{"compound": "isolated Ag adatom on Ir(100)", "method": "r²SCAN+rVV10", "distance to the nearest Ir atom (at its lowest site) [Å]": 2.76, "height above the clean surface's outermost atom (at its lowest site) [Å]": 1.96, "Bader charge (at its lowest site) [e]": 0.21, "magnitude of its Hirshfeld spin moment (at its lowest site) [μB]": 0.00}